When the (100) surface of Zr2N2O (space group C2/m) (15.6 Å film) is calculated with SCAN+rVV10, the electron affinity is 2.54 eV.